{"formula": "trigonal CsSb₂TlZn₂", "sg": "P3̄m1", "case": "neutral Zn-on-Sb antisite defect (ZnSb), vs. pure elements, 24 atoms/cell", "xc": "GGA-PBEsol", "defect formation enthalpy ΔH_f [eV]": 1.7}
{"formula": "orthorhombic AlAu₂Pd₃", "sg": "Cmmm", "case": "(010) facet, 12.4 Å thick film", "xc": "DFT-LDA", "remark": "doubtful: it includes the strain energy of another functional's geometry", "specific surface energy [J m-2]": 2.0}
{"formula": "tetragonal Cl₅Cs₂Ni", "sg": "I4mm", "case": "(100) facet, 18.0 Å thick film", "xc": "HSE", "highest spin magnetic moment among all atomic sites [μB]": 0.980}
{"formula": "MAX-phase InNZr₂", "case": "W replacing Zr (WZr), W doping level: 25%", "xc": "r²SCAN", "lattice parameter along the a axis [Å]": 3.287, "unit-cell parameter c [Å]": 14.36, "mean distance between the dopant and its 3 nearest neighbours [Å]": 2.121, "lattice volume change on a per-atom basis [%]": -3.891}
{"formula": "tetragonal CCoLa", "sg": "P4₂/mmc", "case": "neutral Co-site vacancy (VCo), vs. pure elements, 24 atoms/cell", "xc": "HSE", "remark": "doubtful: it includes the strain energy of another functional's geometry", "defect formation enthalpy ΔH_f [eV]": 1.4}
{"formula": "triclinic Cu₂Zn₁₀Zr", "sg": "P1̄", "case": "Cd replacing Zn (CdZn) (10-fold site), 1 of 20 replaced", "xc": "HSE", "D(E) averaged from about 0.4 eV below to about 0.4 eV above E_F [states/eV per atom]": 0.246}
{"formula": "tetragonal ordered W₀.₁Mo₀.₉", "sg": "P4/mmm", "case": "(110) facet, 4.4 Å thick film", "xc": "PET-OMat-S (machine-learned potential)", "specific surface energy [J m-2]": 2.7}
{"formula": "BaCdOSe", "sg": "P63mc", "case": "Cu substituting for Cd, 1 in 8", "xc": "r²SCAN", "energy of substitution [eV]": 1.7}
{"formula": "hexagonal As₃Rh₆SiSr", "sg": "P6̄m2", "xc": "rev-vdW-DF2", "D(E) averaged from about 0.4 eV below to about 0.4 eV above E_F [states/eV per atom]": 0.460}
{"formula": "tetragonal Al₂As₃B", "sg": "I4̄m2", "case": "neutral Al-site vacancy (VAl), supercell of 30 atoms", "xc": "optPBE-vdW", "remark": "doubtful: the moment doesn't fit the electron count, so bands are partly filled on this k-mesh", "calculated largest spacing between adjacent energy levels near the Fermi level [eV]": 0.491, "calculated energy separation between the highest filled and lowest empty states [eV]": 0.000}
{"formula": "tetragonal Ge₄MoSi₄W₃", "sg": "P4mm", "case": "neutral Ge-site vacancy (VGe) (next to 1 Mo, 5 Si and 4 W), vs. pure elements, 48 atoms/cell", "xc": "PET-OMat-S (machine-learned potential)", "defect formation enthalpy ΔH_f [eV]": 1.5}
{"formula": "α-PbCl2-type manganese(II) fluoride", "xc": "GGA-PBEsol", "remark": "not the ground state", "highest spin magnetic moment among all atomic sites [μB]": 4.381, "measured": "MnF2 (rutile, P42/mnm): ordered moment = 5 μB (for Mn)"}
{"formula": "Mg3Zn5S5Te3", "sg": "P3m1", "case": "Ga substituting for Zn (site 5 of 5), 1 in 15", "xc": "r²SCAN", "lattice parameter along the a axis [Å]": 4.076, "unit-cell parameter c [Å]": 26.98, "mean distance between the dopant and its 4 nearest neighbours [Å]": 2.713, "lattice volume change on a per-atom basis [%]": 0.498}
{"formula": "orthorhombic Ag₇Ga₂In₂Sn", "sg": "Cmmm", "case": "Cd replacing Ag (CdAg) (next to 8 Ag and 4 Sn), 1 of 14 replaced", "xc": "r²SCAN", "energy of substitution [eV]": 0.1}
{"formula": "tetragonal Co₉Fe₂Mn", "sg": "P4/mmm", "case": "Ni replacing Fe (NiFe), Ni doping level: 12.5%", "xc": "GGA-PBEsol", "remark": "doubtful", "D(E) averaged from about 0.4 eV below to about 0.4 eV above E_F [states/eV per atom]": 1.225, "spin polarisation near the Fermi level [%]": -31.33, "total magnetic moment per cell [μB]": 67.2, "highest spin magnetic moment among all atomic sites [μB]": 2.534}
{"formula": "rhombohedral C₇Ta₅V₂", "sg": "R3̄m", "xc": "GAM", "remark": "doubtful: it includes the strain energy of another functional's geometry", "E_f [eV/atom]": 0.0}
{"formula": "monoclinic Al₅In₃P₆Sb₂", "sg": "Cm", "xc": "WC", "D(E) averaged from about 0.4 eV below to about 0.4 eV above E_F [states/eV per atom]": 0.090}
{"formula": "cubic Cu₂P", "sg": "Fm3̄m", "case": "(111) facet, 9.4 Å thick film", "xc": "TM", "remark": "doubtful: it includes the strain energy of another functional's geometry", "specific surface energy [J m-2]": 1.0}
{"formula": "tetragonal Au₃Sb₂Sn", "sg": "I4/mmm", "case": "(100) facet, 6.0 Å thick film", "xc": "PET-MAD-S 1.6 (machine-learned potential)", "specific surface energy [J m-2]": 0.5}
{"formula": "trigonal Cs₂H₆Si", "sg": "P3̄m1", "xc": "HISS+SOC", "calculated band-gap energy [eV]": 3.6}
{"formula": "monoclinic Mg₂Se₃TeZn₂", "sg": "Cm", "case": "neutral Te-site vacancy (VTe), supercell of 32 atoms", "xc": "DFT-LDA", "calculated largest spacing between adjacent energy levels near the Fermi level [eV]": 1.477, "calculated energy separation between the highest filled and lowest empty states [eV]": 1.477}
{"formula": "orthorhombic LaMgNO", "sg": "Pmc2₁", "case": "Al replacing Mg (AlMg), 1 of 8 replaced", "xc": "rMGGAC", "calculated largest spacing between adjacent energy levels near the Fermi level [eV]": 1.375, "calculated energy separation between the highest filled and lowest empty states [eV]": 0.000}
{"formula": "tetragonal AuBi₂Sr", "sg": "P4/nmm", "case": "(100) facet, 7.1 Å thick film", "xc": "GGA-PBEsol", "D(E) averaged from about 0.2 eV below to about 0.2 eV above E_F [states/eV per atom]": 0.608}
{"formula": "Co₂SiTi", "case": "film with its surfaces parallel to the (110) planes, thickness ~8 Å, Ni replacing the outermost Co atoms", "xc": "HSEsol", "D(E) averaged from about 0.2 eV below to about 0.2 eV above E_F [states/eV per atom]": 0.151, "spin polarisation near the Fermi level [%]": 39.99}